Calculated properties

Task: estimate the HSE06 ΔSCF on r2SCAN+rVV10 geometries result for a Co atom (bonded to 5 C and Co; one of 2 alike) of intact adsorbed dicobalt hexacarbonyl tert-butylacetylene on hydroxyl-covered monoclinic HfO2(-111) with OH densities of 2.3 nm⁻² (terminal) and 2.3 nm⁻² (bridging) (coverage 0.76 per nm²) (remark: its lab check passed, but had no case like this; its calibration, in a metal, may not carry over; less sure, as electrons probably drifted into a level that the hole pulls down; less sure for a transition metal in a compound).
Answer: Co 2p3/2 core-level binding energy (CLBE, from the surface's pre-adsorption vacuum level, aligned to one measured peak) 786.40 eV